Q: What does rev-vdW-DF2 give for the reaction HCOOH* → CHOH* + O* on Rh(211) precovered with 1.7 hfac per nm² (1.78 nm² cell, hfac: hexafluoroacetylacetonate) (remark: this method missed its lab check on clean surfaces' barriers; the search may have missed a lower arrangement of the layer; any barrier to entering the layer is left out)?
A: The apparent activation energy relative to the gas-phase reactant is -0.02 eV.

Q: What does r2SCAN+rVV10 give for the reaction H2O(g) → O(surface) + H2(g) on germanium (100) surface, initially bare with p(2×2) buckled dimers, with 1.6 × 10¹⁴ O atoms/cm² adsorbed (1.28 nm² slab cell) (remark: this method missed its lab check on metals; a rebuilt layer, which a real surface needn't reach)?
A: The cumulative average reaction energy up to this coverage, starting from zero is -0.10 eV.

Q: What does harmonic transition-state theory on RPBE//rev-vdW-DF2 give for the reaction SiBrCH3* → CH3* + SiBr* on Si-terminated C54-TiSi2(111) (remark: a lower minimum than the products' lies just after the saddle)?
A: The log10 of the reverse rate constant in s⁻¹ at 300 °C, per site at unit coverages is 5.5.

Q: What does DFT (r2SCAN) give for a Ga atom (bonded to 5 O; 3.72 Å from the defect) at interstitial H (charge -1; as H on metal; nearest metals Ga at 1.6 Å, Ga at 2.1 Å, Ga at 2.8 Å, Ga at 2.8 Å and Ga at 3.5 Å) in amorphous Ga2O3 (remark: such values missed their lab check; a learned potential made the glass; usually not the lowest form at this charge)?
A: The nuclear quadrupole coupling constant C_Q of ⁷¹Ga is -8.6 MHz and the electric-field-gradient (EFG) asymmetry η is 0.79.

Q: What does CCSD(T)//ωB97X-D3(BJ) give for the gas-phase dissociative electron attachment e⁻ + LaEtCl2 → LaEtCl⁻ (rearranged) + Cl (remark: not checked against measurements)?
A: The 0 K thermochemical limit for the reaction is 4.21 eV.

Q: What does DD-r2SCAN give for tantalum at an interstitial site in monoclinic HfO2 (spin state with total moment 1 μB for defect charge 0 and 0 μB for defect charge -1) (remark: the host also self-traps holes; such values missed their lab check)?
A: The vertical luminescence energy for valence-band hole capture, initial defect charge -1 is 4.96 eV and the vertical photoionization energy for hole emission from charge state 0 is 6.23 eV.

Q: What does hybrid DFT (HSE06) give for wurtzite Al0.75Sc0.25N with 2.08% La on the cation sublattice (zero stress, one Al35Sc12LaN48 special quasirandom structure (SQS), single-domain) (remark: not checked against measurements)?
A: The elastic tensor component C11 is 319 GPa, the elastic tensor component C12 is 144 GPa, the elastic tensor component C13 is 127 GPa, the elastic tensor component C33 is 248 GPa and the elastic tensor component C44 is 100 GPa.

Q: What does HSE06 + Boltzmann transport with a constant mean free path give for RbCu4S3 in P4/mmm (r2SCAN structure) (remark: the same calculation in r2SCAN missed its lab check; so anisotropic that a polycrystal's value can lie far from the mean)?
A: The ordinary RH (B ∥ a, B → 0, 295 K) is 10.6 ×10⁻¹⁰ m³/C, the low-field ordinary Hall coefficient RH at 295 K for B ∥ c is 7.48 ×10⁻¹⁰ m³/C and the ordinary Hall effect (OHE) coefficient averaged over orientations at 295 K (weak field, negative for electrons) is 9.54 ×10⁻¹⁰ m³/C.

Q: What does r2SCAN+rVV10 give for an isolated slab with 6 metal-atom layers built from bulk non-polar Pbcn ZrO2 in the (100) orientation (indexed using lattice parameters 5.0, 5.6 and 5.2 Å, applied biaxial strain of +1.5%, nothing adsorbed) (remark: not checked against measurements; the Pbcn crystal isn't quite a minimum)?
A: The average Bader charge per cation in cation layer 1 from each surface, both sides averaged is 2.57 e, the average Bader charge per cation in cation layer 2 from each surface, both sides averaged is 2.69 e and the average Bader charge per cation in cation layer 3 from each surface, both sides averaged is 2.69 e.

Q: What does r2SCAN-D4//ωB97X-D3(BJ) give for the gas-phase dissociation CoCl(OH) → Co(OH) + Cl (remark: not checked against measurements)?
A: The BDE(0 K) is 4.54 eV.

Task: estimate the r2SCAN+rVV10 result for the reaction H2(g) → H* + H* (dissociative adsorption) at two atoms of one trimer (bare As and bare As) on bare GaAs(111)B surface in its (2×2) phase (in-plane supercell area 1.66 nm²) (remark: not checked against measurements).
Answer: adsorption energy before reaction, E(adsorbed) − E(separated) -0.05 eV and overall reaction energy, from the separated reactants to the product 0.17 eV

Task: estimate the HSE06 on r2SCAN+rVV10 geometries result for orthorhombic Pca2_1 Hf0.5Zr0.5O2 with Y and Ga on 3.12% and 3.12% of the cation sites and compensating V_O on 1.56% of the O sites (stress-free cell, one SQS of composition Hf15Zr15YGaO63, uniform +P to -P reversal, polar ↔ spacer layers) (remark: not checked against measurements; the band's highest image may be no saddle; may be too low, as this method's own top may lie elsewhere; another path to the same state is lower).
Answer: ΔEsw (switching barrier) 50.3 meV per formula unit

Task: estimate the DFT (r2SCAN) result for interfacial C at coincident Ru(0001)/low-quartz SiO2(0001) (O-terminated) (minimum-energy interstitial site, 1 solute atom/0.82 nm², supercell matching 13:4 surface cells, rotation θ = 13.9°, ε(SiO2) = -0.9%, -0.9%) (remark: not checked against measurements; an idealized interface, with no sites tried inside the SiO2).
Answer: segregation energy with respect to the interstitial solute in bulk Ru (negative if bound) -1.15 eV

Q: What does ωB97M(2)//PBE0-D3(BJ) give for the gas-phase reaction AlH3 + NH3 → AlH2(NH2) + H2 (remark: not checked against measurements; the barrier from the reactants' complex may be much higher)?
A: The one-step activation enthalpy at 298 K relative to the separated reactants is 7.2 kJ/mol.

Task: estimate the r2SCAN ΔSCF result for the O atom (of those within 4 Å) whose 1s level changes most at interstitial H (charge -1) in amorphous In-Ga-Zn-O (In:Ga:Zn = 2:3:1) (remark: not checked against measurements; a learned potential made the glass; without the cell's charged background, about 0.2 eV higher per unit of positive charge; some sites include a lasting rearrangement of the glass; most sites probably have a lower form).
Answer: avg. ΔBE(O 1s) (8 sites, vs. mean O BE of the defect-free film) -0.48 eV, shift in O 1s core-electron binding energy (ΔCEBE) from the O average of the film without defects, minimum of 8 sites -1.21 eV and ΔBE(O 1s) relative to the O mean in the defect-free film (max of 8 sites) 0.20 eV

Task: estimate the DFT-PBEsol result for wurtzite Al0.67Sc0.33N with 16.7% La on the cation sublattice (unstressed, disorder represented by a single Al24Sc16La8N48 quasirandom cell) (remark: the same calculation in r2SCAN+rVV10 missed its lab check).
Answer: optical dielectric constant normal to the c-axis 6.41 and high-frequency dielectric constant parallel to the c axis 6.58